Calculated properties

[r2SCAN with HSE06 band edges] Al7BN8 in Cm, interstitial Mn, an ordered alloy, in the growth that favours it most, with chemical potentials relative to the elements of -0.09 eV for Mn (remark: a lower state may be missing; the host itself is unstable; the chemical potentials are unsure; an unsure finite-size correction; not checked against measurements): formation energy with Fermi level at valence band top (charge +4) = -3.25 eV, formation energy with Fermi level at valence band top (charge +3) = -2.88 eV
[r2SCAN+rVV10 with HSE06 band edges] ordered Ga₀.₅Al₀.₅Sb in P-4m2, no. 115, Pt_Ga center, atomically ordered alloy, growth limit most favourable to defect formation, platinum and gallium chemical potentials of -1.91 and -0.41 eV, respectively, measured from the elements (remark: not checked against measurements): formation energy with Fermi level at valence band top (charge -1) = 3.57 eV, formation energy with Fermi level at valence band top (charge -2) = 4.56 eV